First-principles data

Y2SnSe4(30-1) in C2/m, outermost layer 2 Se, subsurface Y, from the bulk band edges | HSE | CBM depth below vacuum 3.65 eV
GaN, nearest-neighbor Fe_Ga–F_i pair | r²SCAN (remark: Fe_Ga–F_i(+1) can rearrange into a lower defect; Fe_Ga–F_i can rearrange into a lower defect) | E(+/0) - E_VBM -0.06 eV
ZnInGaO4 in R3m, Au_i center | r²SCAN with HSE06 band edges (remark: further charges may be stable) | number of unpaired electrons (q = +3) 0.00 | number of unpaired electrons (q = +2) 1 | number of unpaired electrons (q = +1) 0.00
C11b WSi2, dilute V solute | r²SCAN (remark: it replaces W; with a chemical potential of -0.94 eV for the replaced atom) | solution energy relative to the elemental solute -1.36 eV
ScPS4 in P-1, (001) surface, ending in S over S and S, from the bulk band edges | HSE | VBM depth below vacuum 7.00 eV
InSiS3 in C2/m, Cl_S center, site 4i at 0.31 0 0.11, in the growth that favours it most | r²SCAN+rVV10 with HSE06 band edges (remark: further charges may be stable) | E_form (EF at midgap) 0.42 eV
Sr13Al6Si8O in C2/m, V_Si (q = 0) center, site 4i at 0.13 0 0.96, Si-rich | r²SCAN | formation energy before relaxation 2.02 eV
wurtzite ZnO in P63mc, Si on Zn's site next to a vacancy of O | HSE (remark: Si_Zn–v_O(+4) may not be converged) | total magnetization for charge state q = +4 0 μB
CaTc2O8 in P-3m1 | r²SCAN+rVV10 | calculated bandgap energy 3.52 eV
In2TeO6 in P321, Cr_In center, site 3f at 0.71 0 0.5, in the growth that favours it most | r²SCAN with HSE06 band edges (remark: further charges may be stable) | formation energy E_f of the defect with charge +2 for a Fermi level at the top of the valence band -2.62 eV | formation energy E_f of the defect with charge +1 for a Fermi level at the top of the valence band -1.65 eV | formation energy E_f of the defect with charge 0 for a Fermi level at the top of the valence band 0.10 eV
MgZn3Se4 in P-43m, V_Mg center | r²SCAN with HSE06 band edges (remark: further charges may be stable) | number of unpaired electrons (q = +2) 0.00 | number of unpaired electrons (q = -1) 1 | number of unpaired electrons (q = -2) 0.00
Cu4CdZnSn2S8 in P-42m | r²SCAN with HSE06 band edges | p-type Fermi-level pinning energy relative to the valence band maximum 0.25 eV | EC − EF at the n-type dopability limit 0.39 eV
Mn2CoAl(100) in F-43m, outermost layer MnAl, subsurface MnCo and, on the other side, outermost layer MnCo, subsurface MnAl | r²SCAN | mean E_surf 2.22 J/m^2 | mean direction-averaged surface stress (tensile positive) 2.6 N/m
NbBO4 in I41/amd, (101) surface, ending in BO over O | r²SCAN | perpendicular relaxation of the outermost oxygen atoms away from the slab's central plane -0.01 angstrom | perpendicular relaxation of the outermost boron atoms away from the slab's central plane -0.36 angstrom
Ba2NiF6(101) in I4/mmm, outermost layer half a plane of F, subsurface Ba, from the bulk band edges | HSE | VBM depth below vacuum 7.89 eV
Cu2In2SeS3(001) in C2, outermost layer S, subsurface In, from the bulk band edges | r²SCAN | CBM depth below vacuum 5.01 eV
MgZn3Ga2(011) in Immm, outermost layer Zn, subsurface Mg | r²SCAN | mean tensile surface stress (τ11 + τ22)/2 0.8 N/m
CuCd2Cl6 in C2/m | HSE | calculated single-layer band gap 2.37 eV
Pb5O4(SO4) in P21/c, Cl on O's site, site 4e at 0.14 0.67 0.21, in the growth that favours it most | r²SCAN with HSE06 band edges (remark: further charges may be stable) | E_form (EF at midgap) 0.39 eV
C6H3B3F9K3(011) in P-1, outermost layer F, subsurface F, half a plane of K, BF, H and F, from the bulk band edges | HSE | VBM depth below vacuum 7.29 eV
h-BN in P63/mmc, Mg on B's site next to a vacancy of B | PBE0 (remark: Mg_B–v_B(-1) has rearranged away from the named sites; Mg_B–v_B(-2) may not be converged; Mg_B–v_B can rearrange into a lower defect) | E(-/2-) - E_VBM 3.29 eV
zircon (ZrSiO4), nearest-neighbor H_i–H_i pair | HSE | binding energy Eb for Fermi level at the valence band maximum (energy cost of separating the pair) -0.22 eV | binding energy Eb for Fermi level in the middle of the gap (energy cost of separating the pair) -0.22 eV | binding energy Eb for Fermi level at the host's own trapped electron's level (energy cost of separating the pair) -0.23 eV | binding energy Eb for neutral defects (energy cost of separating the pair) 3.69 eV
CdZn3Te4 in P-43m, Al_Zn center | DD-RSH-CAM (remark: further charges may be stable) | E(+/-) - E_VBM 2.47 eV | E_CBM - E(+/-) 0.03 eV
RhSF in P3m1, V_S center, in the growth that favours it most | r²SCAN+rVV10 with HSE06 band edges (remark: further charges may be stable) | formation energy E_f of the defect with charge 0 for a Fermi level at the top of the valence band 2.71 eV | formation energy E_f of the defect with charge -1 for a Fermi level at the top of the valence band 3.74 eV | formation energy E_f of the defect with charge -2 for a Fermi level at the top of the valence band 5.36 eV
AlVO4 in C2/m, Al_i center | HSE | E(3+/2+) - E_VBM 1.60 eV | E_CBM - E(3+/2+) 2.27 eV | E(2+/0) - E_VBM 2.36 eV | E_CBM - E(2+/0) 1.51 eV
Sc2O3 in Ia-3, C interstitial migration, bixbyite, -2 charge state | HSE | ΔEm for 3D migration 2.05 eV
full-Heusler Co2CrAl(100), outermost layer 2 Co, subsurface CrAl and, on the other side, outermost layer CrAl, subsurface 2 Co | r²SCAN | mean E_surf 2.77 J/m^2 | mean direction-averaged surface stress (tensile positive) 2.1 N/m
MoxCr1−xP4 (x = 0.25) in C2/c, random alloy | r²SCAN | E_mix 10.6 meV per atom | mixing enthalpy interaction parameter 0.283 eV per shared site | spin magnetisation per atom 0.00 μ_B/atom | crystal density 3.96 g/cm^3 | excess volume relative to Vegard's law -0.4 %
BaCoN3(11-1) in C2/m, outermost layer N, subsurface N and N | r²SCAN | perpendicular relaxation of the outermost nitrogen atoms away from the slab's central plane -0.29 angstrom
Ba2Sb2O2Se3(20-1) in C2/m, outermost layer Se, subsurface Sb, from the bulk band edges | r²SCAN+rVV10 | CBM depth below vacuum 3.34 eV
AgZnPO4 in P21/c, O vacancy, site 4e at 0.35 0.67 0.12, in the growth that favours it most | r²SCAN with HSE06 band edges (remark: further charges may be stable) | formation energy E_f of the defect with charge 0 for a Fermi level at the top of the valence band 2.91 eV
CuInTe2 in I-42d, neutral Te vacancy, Te-rich | r²SCAN+rVV10 | formation energy before relaxation 3.50 eV | total magnetic moment change ΔM 0.0 μB